* bare Cu(111) against SiOCH (modelled by methylated amorphous SiO2 with 2.8 Si-CH3 and 1.4 OH per nm²), initial uptake of bis(ethylcyclopentadienyl)ruthenium after the inhibitor hexanethiol (100 Pa; a layer with a one-molecule gap in each cell wherever it stays), precursor at 10 Pa: transition-state theory on optB88-vdW//r2SCAN+rVV10 (no better than guessing on published processes) (remark: r2SCAN+rVV10 missed its lab check on sticking probabilities; first steps on ideal surfaces, not a film's selectivity; one patch of a glass that a learned potential made; the limits are for a further step that takes 1 s or no time; the slab may have a lower form; this approach missed its lab check on selectivity; uptake on Cu(111) is rough; uptake on SiOCH may be too high) lower limit of log10 of the uptake rate on Cu(111) over that on SiOCH (150 °C) -15.9, upper limit of log10 of the uptake rate on Cu(111) over that on SiOCH (150 °C) -12.2